HSE06 ΔSCF on r²SCAN+rVV10 geometries run on clean surface of InGaZnO4 in the amorphous phase, Cl atom (bonded to Cl, and to Zn of the surface) of intact adsorbed Cl2, 0.86 nm⁻² coverage (remark: its lab check passed, but had no case like this; one small patch, and a learned potential made the glass; partly dissociated, with a bond stretched by over 18%; at best metastable, as a reacted form is lower) finished: binding energy Eb of the chlorine 2p3/2 level with respect to the vacuum level of the surface without adsorbates (calibrated to one measured line) = 204.58 eV
r²SCAN ΔSCF on r²SCAN+rVV10 geometries run on pristine monoclinic HfO2(-111), Cl atom (in Cl3Hf; bonded to Hf) of the adsorbed product of the step HfCl4 → HfCl3* + Cl*, 0.76 nm⁻² coverage (remark: its lab check passed, but had no case like this; the product may have lower forms) finished: binding energy Eb of the chlorine 2p3/2 level with respect to the vacuum level of the surface without adsorbates (calibrated to one measured line) = 204.36 eV
HSE06 ΔSCF on r²SCAN+rVV10 geometries run on (101)-oriented α-cristobalite SiO2 with a single-silanol surface concentration of 4.9 × 10¹⁴ cm⁻², Cl atom (in Cl3HMoO; bonded to Mo; one of 3 alike) of the adsorbed product of the step O-MoCl4* + H2O → O-MoCl3(OH)* + HCl (earlier: MoCl5 binds at O-H and loses Cl as HCl), 0.61 nm⁻² coverage (remark: its lab check passed, but had no case like this; the product may have lower forms) finished: binding energy Eb of the chlorine 2p3/2 level with respect to the vacuum level of the surface without adsorbates (calibrated to one measured line) = 204.69 eV
PBEsol ΔSCF on r²SCAN+rVV10 geometries run on (2×2)-O_fcc/Ir(111) at θ_O = 0.25, Cl atom (in Cl2P; bonded to P) of reacted PCl3 (split into Cl2P (on Ir and O) and Cl (on Ir)), 0.98 nm⁻² coverage (remark: its lab check passed, but had no case like this; other products may be lower) finished: Cl 2p3/2 binding energy (referenced to the Fermi level, calibrated to one measured line) = 199.05 eV
PBEsol ΔSCF on r²SCAN+rVV10 geometries run on clean CoSi2(111) surface with Si–Co–Si trilayer termination, Cl atom (bonded to Mo, and to Si of the surface) of intact adsorbed MoO2Cl2, 0.91 nm⁻² coverage (remark: its lab check passed, but had no case like this; partly dissociated, with a bond stretched by over 18%) finished: Cl 2p3/2 binding energy (referenced to the Fermi level, calibrated to one measured line) = 198.47 eV
r²SCAN ΔSCF on r²SCAN+rVV10 geometries run on bare Si(100), with buckled dimers (p(2×2)), Cl atom (bonded to Al) of intact adsorbed AlCl3, coverage 0.85 per nm² (remark: its lab check passed, but had no case like this) finished: binding energy Eb of the chlorine 2p3/2 level with respect to the vacuum level of the surface without adsorbates (calibrated to one measured line) = 204.53 eV
RPBE ΔSCF on r²SCAN+rVV10 geometries run on pristine RuAl (110) facet, Cl atom (bonded to Al and 2 Ru of the surface) of reacted TiCl4 (split into Cl3Ti (on Al and Ru) and Cl (on Al and Ru)), 1.00 nm⁻² coverage (remark: its lab check passed, but had no case like this; other products may be lower) finished: Cl 2p3/2 binding energy (referenced to the Fermi level, calibrated to one measured line) = 198.89 eV
PBEsol ΔSCF on r²SCAN+rVV10 geometries run on pristine InP (110) facet, Cl atom (bonded to In of the surface) of reacted HCl (split into Cl (on In) and H (on P)), 0.68 nm⁻² coverage (remark: its lab check passed, but had no case like this; other products may be lower) finished: binding energy Eb of the chlorine 2p3/2 level with respect to the vacuum level of the surface without adsorbates (calibrated to one measured line) = 202.44 eV
RPBE ΔSCF on r²SCAN+rVV10 geometries run on O-precovered Ru(0001) (0.25 ML, hcp sites, 2×2), Cl atom (in Cl2Si; bonded to Si, and to Ru of the surface) of reacted SiCl4 (split into Cl2Si (on O and Ru) and 2 × Cl (on Ru)), 0.99 nm⁻² coverage (remark: its lab check passed, but had no case like this; other products may be lower) finished: Cl 2p3/2 binding energy (referenced to the Fermi level, calibrated to one measured line) = 198.81 eV
PBEsol ΔSCF on r²SCAN+rVV10 geometries run on clean NiSi(010) (Pnma setting, b the shortest axis), Cl atom (bonded to Si of the surface) of reacted SiCl4 (split into Cl3Si (on Ni and Si) and Cl (on Si)), 0.89 nm⁻² coverage (remark: its lab check passed, but had no case like this; the thin slab distorts; the surface is metastable, as it has a lower form; other products may be lower) finished: Cl 2p3/2 binding energy (referenced to the Fermi level, calibrated to one measured line) = 198.61 eV
r²SCAN ΔSCF on r²SCAN+rVV10 geometries run on hydroxylated (-111) surface of monoclinic ZrO2 with 4.5 bridging OH groups per nm², Cl atom (bonded to Zr of the surface; accepting an H bond from O) of reacted Si(nPr)Cl3 (split into C3H7Cl2Si (on O and Zr) and Cl (on Zr)), 0.75 nm⁻² coverage (remark: its lab check passed, but had no case like this; other products may be lower) finished: binding energy Eb of the chlorine 2p3/2 level with respect to the vacuum level of the surface without adsorbates (calibrated to one measured line) = 202.31 eV
LAK ΔSCF on r²SCAN geometries run on TiN(001)/amorphous HfO2/TiN(001) with an excess of 5.2 O atoms nm⁻², added Cl atom (bonded to 4 Ti at 2.40 to 2.55 Å and 1 Hf at 2.90 Å; in the electrode's outer plane) at Cl on N's site (in the electrode's outer plane) in a stack (remark: atoms' shifts narrowly missed their lab check; one small model of the interface; the stack has a lower, rebuilt form; includes a wider rearrangement of the stack; atoms move off their sites; the oxide's binding energies are probably too high) finished: Cl 2p3/2 binding energy relative to the Fermi level, calibrated to one measured line = 200.26 eV
HSE06 ΔSCF on r²SCAN+rVV10 geometries run on AlN(10-10) with coadsorbed OH and H, one on each first-layer Al and N atom, respectively, Cl atom (no bond to the surface; accepting an H bond from N, accepting 2 H bonds from O) of reacted HCl (split into Cl (with no bond to the surface) and H (on O)), 1.08 nm⁻² coverage (remark: its lab check passed, but had no case like this; the surface is metastable, as it has a lower form; other products may be lower) finished: binding energy Eb of the chlorine 2p3/2 level with respect to the vacuum level of the surface without adsorbates (calibrated to one measured line) = 202.57 eV
RPBE ΔSCF on r²SCAN+rVV10 geometries run on bare C54-phase TiSi2(001), Cl atom (bonded to Zr, and to Ti of the surface; Cl-Zr 2.77 Å, Cl-surface Ti 2.64 Å; one of 2 alike) of intact adsorbed ZrCl4, 0.64 nm⁻² coverage (remark: its lab check passed, but had no case like this; the thin slab distorts; the surface is metastable, as it has a lower form; partly dissociated, with a bond stretched by over 18%) finished: Cl 2p3/2 binding energy (referenced to the Fermi level, calibrated to one measured line) = 198.64 eV
r²SCAN ΔSCF on r²SCAN+rVV10 geometries run on Ge(100)-(2×1) with every dimer capped by one OH and one H, the OH groups aligned on one side of the row, Cl atom (no bond to the surface; accepting 2 H bonds from O) of reacted SiMe3Cl (split into C3H9Si (on O) and Cl (with no bond to the surface)), 0.78 nm⁻² coverage (remark: its lab check passed, but had no case like this; other products may be lower) finished: binding energy Eb of the chlorine 2p3/2 level with respect to the vacuum level of the surface without adsorbates (calibrated to one measured line) = 202.29 eV
r²SCAN ΔSCF on r²SCAN+rVV10 geometries run on (0001) surface of β-Si3N4 with NH2 and NH coverages of 6.0 and 6.0 nm⁻², Cl atom (in ClHSi; bonded to Si) of the adsorbed product of the step N-SiH2Cl* + H → N-SiHCl* + H2 (earlier: SiH2Cl2 binds at N-H and loses Cl as HCl), 0.67 nm⁻² coverage (remark: its lab check passed, but had no case like this; the product may have lower forms) finished: binding energy Eb of the chlorine 2p3/2 level with respect to the vacuum level of the surface without adsorbates (calibrated to one measured line) = 203.88 eV
PBEsol ΔSCF on r²SCAN+rVV10 geometries run on clean W(110) surface, Cl atom (bonded to 3 W of the surface) of adsorbed atomic Cl, 0.88 nm⁻² coverage (remark: its lab check passed, but had no case like this) finished: Cl 2p3/2 binding energy (referenced to the Fermi level, calibrated to one measured line) = 199.66 eV
PBEsol ΔSCF on r²SCAN+rVV10 geometries run on bare Cu(111), Cl atom (bonded to Hf, and to Cu of the surface; one of 3 alike) of intact adsorbed HfCl4, coverage 1.14 per nm² (remark: its lab check passed, but had no case like this) finished: Cl 2p3/2 binding energy (referenced to the Fermi level, calibrated to one measured line) = 198.53 eV
RPBE ΔSCF on r²SCAN+rVV10 geometries run on pristine NiAl (110) facet, Cl atom (bonded to Ni and 2 Al of the surface) of reacted PCl3 (split into P (on Al and Ni) and 3 × Cl (on Al and Ni)), 1.08 nm⁻² coverage (remark: its lab check passed, but had no case like this; other products may be lower) finished: Cl 2p3/2 binding energy (referenced to the Fermi level, calibrated to one measured line) = 198.86 eV
r²SCAN ΔSCF on r²SCAN+rVV10 geometries run on bare TiO2 anatase (101) surface, Cl atom (bonded to Ti of the surface) of the adsorbed product of the step MoO2Cl* → MoO2* + Cl* (earlier: MoO2Cl2 dissociates at its bond to Cl), 0.86 nm⁻² coverage (remark: its lab check passed, but had no case like this; the product may have lower forms) finished: binding energy Eb of the chlorine 2p3/2 level with respect to the vacuum level of the surface without adsorbates (calibrated to one measured line) = 203.08 eV
r²SCAN ΔSCF on r²SCAN+rVV10 geometries run on amorphous Al2O3 with 7.2 F per nm², Cl atom (bonded to 2 Al of the surface) of reacted HfCl4 (split into Cl3Hf (on F and O) and Cl (on Al)), coverage 0.90 per nm² (remark: its lab check passed, but had no case like this; one small patch, and a learned potential made the glass; the surface is metastable, as it has a lower form; other products may be lower) finished: binding energy Eb of the chlorine 2p3/2 level with respect to the vacuum level of the surface without adsorbates (calibrated to one measured line) = 205.79 eV
RPBE ΔSCF on r²SCAN+rVV10 geometries run on clean Mo(110) surface, Cl atom (in BCl2; bonded to B, and to 2 Mo of the surface) of the adsorbed product of the step BCl3 → BCl2* + Cl*, 0.89 nm⁻² coverage (remark: its lab check passed, but had no case like this; the product may have lower forms) finished: Cl 2p3/2 binding energy (referenced to the Fermi level, calibrated to one measured line) = 199.91 eV
PBEsol ΔSCF on r²SCAN+rVV10 geometries run on clean Rh(111) surface, Cl atom (bonded to Al) of intact adsorbed AlMeCl2, 1.01 nm⁻² coverage (remark: its lab check passed, but had no case like this) finished: Cl 2p3/2 binding energy (referenced to the Fermi level, calibrated to one measured line) = 198.29 eV
PBEsol ΔSCF on r²SCAN+rVV10 geometries run on amorphous Si2N2O with 1.7 NH2, 3.4 OH and 3.4 NH per nm², Cl atom (no bond to the surface; accepting 2 H bonds from N, accepting an H bond from O) of reacted HCl (split into Cl (with no bond to the surface) and H (on N)), coverage 0.85 per nm² (remark: its lab check passed, but had no case like this; one small patch, and a learned potential made the glass; the surface is metastable, as it has a lower form; other products may be lower) finished: binding energy Eb of the chlorine 2p3/2 level with respect to the vacuum level of the surface without adsorbates (calibrated to one measured line) = 202.08 eV